Compound, Symmetry, Case, Method, Remark, Result
(010) CrB-type zirconium monosilicide surface, -, 19.9-Å-thick slab, PBE, -, mean distance to the nearest neighbour 2.639 Å; distance between the film's outermost nuclei 17.46 Å; shortest distance between two atoms 2.457 Å
(112̄0) Ga₄AlP₄As surface, No. 160, 7.8-Å-thick slab, PBEsol, -, mean distance to the nearest neighbour 2.343 Å; distance between the film's outermost nuclei 6.601 Å; shortest distance between two atoms 2.318 Å
Bi4S3Se3, C2/m, "sheet, 1 layer", PBE+D3(BJ), -, mean distance to the nearest neighbour 2.804 Å; height between the outermost atoms 7.120 Å; lattice constant a 4.055 Å; lattice constant b 7.015 Å
(112̄0) HgCd surface, No. 166, 14.2-Å-thick slab, PBE, -, mean distance to the nearest neighbour 3.049 Å; distance between the film's outermost nuclei 12.90 Å; shortest distance between two atoms 3.014 Å
PtAu, P-6m2, "(11-20) surface, 9.7 Å film", PBEsol, -, mean distance to the nearest neighbour 2.686 Å; distance between the film's outermost nuclei 8.505 Å; shortest distance between two atoms 2.609 Å
(110) B2 cobalt aluminide surface, No. 221, 7.9-Å-thick slab, LDA, -, mean distance to the nearest neighbour 2.386 Å; distance between the film's outermost nuclei 6.144 Å; shortest distance between two atoms 2.353 Å
(110) face-centered cubic aluminum surface, -, 17.0-Å-thick slab, PBEsol, -, mean distance to the nearest neighbour 2.809 Å; distance between the film's outermost nuclei 15.53 Å; shortest distance between two atoms 2.782 Å
Zr₂Si (dizirconium silicide), No. 140, "(101) face, 10.3-Å-thick slab", PBEsol, -, mean distance to the nearest neighbour 2.713 Å; distance between the film's outermost nuclei 8.687 Å; shortest distance between two atoms 2.601 Å
FeGe2, I4/mcm, "(101) surface, 5.6 Å film", PBEsol, not the ground state, mean distance to the nearest neighbour 2.412 Å; distance between the film's outermost nuclei 4.287 Å; shortest distance between two atoms 2.371 Å
NbAs₂ (niobium diarsenide), No. 12, "(100) face, 8.2-Å-thick slab", PBE, -, mean distance to the nearest neighbour 2.644 Å; distance between the film's outermost nuclei 6.479 Å; shortest distance between two atoms 2.592 Å
(0001) beta-tin nitride surface, -, 3.5-Å-thick slab, PBE, -, mean distance to the nearest neighbour 2.037 Å; distance between the film's outermost nuclei 3.038 Å; shortest distance between two atoms 2.022 Å
PdZnAl4, I422, "(100) surface, 9.3 Å film", PBE, -, mean distance to the nearest neighbour 2.541 Å; distance between the film's outermost nuclei 7.253 Å; shortest distance between two atoms 2.507 Å
AuIn4, C2/m, "(100) surface, 12.1 Å film", PBEsol, -, mean distance to the nearest neighbour 2.882 Å; distance between the film's outermost nuclei 11.50 Å; shortest distance between two atoms 2.747 Å
L10 MnGa, P4/mmm, "(110) surface, 5.8 Å film", PBE, -, mean distance to the nearest neighbour 2.657 Å; distance between the film's outermost nuclei 4.198 Å; shortest distance between two atoms 2.654 Å
NiCo2Ge2, P3m1, "(11-20) surface, 5.7 Å film", LDA, -, mean distance to the nearest neighbour 2.317 Å; distance between the film's outermost nuclei 4.118 Å; shortest distance between two atoms 2.254 Å
(100) Mg₂SnSiN₄ surface, No. 82, 9.5-Å-thick slab, PBE, -, mean distance to the nearest neighbour 1.875 Å; distance between the film's outermost nuclei 8.737 Å; shortest distance between two atoms 1.726 Å
(100) TiPtSiGe surface, No. 31, 5.4-Å-thick slab, PBE, -, mean distance to the nearest neighbour 2.521 Å; distance between the film's outermost nuclei 4.220 Å; shortest distance between two atoms 2.431 Å
(001) gallium-I surface, -, 13.4-Å-thick slab, PBEsol, -, mean distance to the nearest neighbour 2.493 Å; distance between the film's outermost nuclei 11.11 Å; shortest distance between two atoms 2.482 Å
NiCu, C2/m, "(001) surface, 8.4 Å film", LDA, -, mean distance to the nearest neighbour 2.400 Å; distance between the film's outermost nuclei 7.199 Å; shortest distance between two atoms 2.387 Å
(100) ScInO₃ surface, No. 12, 5.8-Å-thick slab, PBE, -, mean distance to the nearest neighbour 2.079 Å; distance between the film's outermost nuclei 4.353 Å; shortest distance between two atoms 2.042 Å
(001) MnP-type nickel monosilicide surface, No. 62, 5.6-Å-thick slab, PBE, -, mean distance to the nearest neighbour 2.259 Å; distance between the film's outermost nuclei 4.239 Å; shortest distance between two atoms 2.243 Å
(101̄0) epsilon-tantalum nitride surface, No. 189, 6.0-Å-thick slab, PBEsol, -, mean distance to the nearest neighbour 1.973 Å; distance between the film's outermost nuclei 4.514 Å; shortest distance between two atoms 1.917 Å
GeP₃ (germanium triphosphide), No. 166, "(101̄1) face, 15.4-Å-thick slab", PBEsol, -, mean distance to the nearest neighbour 2.286 Å; distance between the film's outermost nuclei 12.76 Å; shortest distance between two atoms 2.213 Å
(001) CoNiGeSi surface, No. 4, 13.6-Å-thick slab, PBEsol, -, mean distance to the nearest neighbour 2.317 Å; distance between the film's outermost nuclei 12.49 Å; shortest distance between two atoms 2.227 Å
ZrSnS₄, No. 10, "two-dimensional structure, thickness of 2 layers", r2SCAN+D3(BJ), -, mean distance to the nearest neighbour 2.554 Å; height between the outermost atoms 8.836 Å; mean spacing of the layers 5.920 Å
SiTe₂ (silicon ditelluride), No. 164, "two-dimensional structure, thickness of 2 layers", PBE+D3(BJ), -, mean distance to the nearest neighbour 2.710 Å; height between the outermost atoms 9.827 Å; mean spacing of the layers 6.566 Å
(112̄0) HgZnSSe surface, No. 156, 4.0-Å-thick slab, PBEsol, -, mean distance to the nearest neighbour 2.347 Å; distance between the film's outermost nuclei 2.865 Å; shortest distance between two atoms 2.238 Å
TiSi (titanium monosilicide), No. 65, "(010) face, 6.3-Å-thick slab", PBE, -, mean distance to the nearest neighbour 2.634 Å; distance between the film's outermost nuclei 4.177 Å; shortest distance between two atoms 2.633 Å
La2TeI2, R-3m, "sheet, 2 layers", PBE+D3(BJ), -, mean distance to the nearest neighbour 3.194 Å; height between the outermost atoms 18.55 Å; mean spacing of the layers 10.88 Å
MoSeTe, No. 6, "two-dimensional structure, 1-layer", PBE+D3(BJ), -, mean distance to the nearest neighbour 2.629 Å; height between the outermost atoms 4.181 Å; lattice constant a 3.314 Å; lattice constant b 6.020 Å
SnZnSe₂, No. 160, "two-dimensional structure, thickness of 2 layers", PBE+D3(BJ), -, mean distance to the nearest neighbour 2.565 Å; height between the outermost atoms 12.77 Å; mean spacing of the layers 7.883 Å
RuB2, Pmmn, "(100) surface, 7.1 Å film", r2SCAN, -, mean distance to the nearest neighbour 1.883 Å; distance between the film's outermost nuclei 5.575 Å; shortest distance between two atoms 1.713 Å